Simulation summary

## P-doped silica glass (PSG, atomic P/Si = 1/8, Si32P4O74 supercell), reaction P=O + HCl → P(Cl)-OH of one molecule with one P=O bond, at one 1.45 Å bond picked as typical, with the attacked P bonded to O at 1.45, O at 1.57, O at 1.58 and O at 1.58 Å, and the double bond's O to 1 P, with the molecule beside it, before it reacts
r2SCAN+rVV10 results
remark: the glass is a bond-switching model
P–O separation, attacked P to the O of the double bond: 1.45 Å
distance from the molecule-derived Cl to the attacked P site: 5.34 Å
Cl(molecule)–H(transferred) distance: 1.29 Å
distance between the O of the double bond and the transferred H: 2.74 Å